Calculated properties

Q: What does PBE0 give for Hg$_2$SSe in P3m1 (+1% uniaxial strain parallel to [0001])?
A: The calculated VBM–CBM gap is 0.52 eV.

Task: estimate the PET-OMAD-S (machine-learned potential) result for sphalerite ZnSe (under biaxial strain of -2.25% in the (110) plane, other dimensions fixed).
Answer: E$_{strain}$ 10.87 meV/atom and average in-plane stress (tensile positive) -3.627 GPa

In experiments on Ta (Im-3m), the bulk modulus is 200 GPa (bcc).
Q: What does PET-OMAD-S (machine-learned potential) give for α-Ta?
A: The bulk elastic modulus is 177 GPa.

Q: What does r²SCAN give for delafossite AgTaN$_2$ ((0001)-plane biaxial strain: +1%)?
A: The out-of-plane strain ε$_⊥$ for the (0001) orientation is -0.462 %.

Q: What does PBE give for ZrTi5N6 in C2/m?
A: The bulk elastic modulus is 268 GPa.

Q: What does LDA give for Nb$_2$CuAl in Pmmm (remark: doubtful)?
A: The average Fermi velocity is 3.488 10⁵ m/s.

Q: What does LDA give for TiNbN$_2$ in P4/mmm?
A: The crystal density is 7.180 g/cm^3, the mean NN distance is 2.132 angstrom, the lattice constant a is 3.026 angstrom, the unit-cell parameter c is 4.263 angstrom and the minimum distance from Nb to any other atom is 2.132 angstrom.

Task: estimate the PBE result for Zn$_2$SSe in P3m1 (-1.5% uniaxial strain parallel to [0001]).
Answer: E$_{strain}$ 1.940 meV/atom and uniaxial normal stress (compression negative) -1.642 GPa

Task: estimate the PBE0 result for Mo$_2$SeTe$_3$ in P3m1 (+1.6% uniaxial strain parallel to [0001]) (remark: doubtful: the pseudopotential, basis or grid may have caused an error).
Answer: calculated VBM–CBM gap 1.78 eV

Task: estimate the SevenNet-0 (machine-learned potential) result for La$_2$AuGe$_3$Si$_3$ in Amm2.
Answer: cell volume per atom 21.9 Å3/atom

Q: What does PBEsol+D3(BJ) give for Sb in Pm-3m (started as P21/m) (remark: doubtful)?
A: The density of states within about 0.4 eV of the Fermi energy is 0.525 states/eV per atom and the total-energy difference E − E_Pm-3m is -13.48 meV/atom.

Q: What does PET-OMat-S (machine-learned potential) give for Cu$_2$CoAl in P3m1?
A: The bulk elastic modulus is 135 GPa.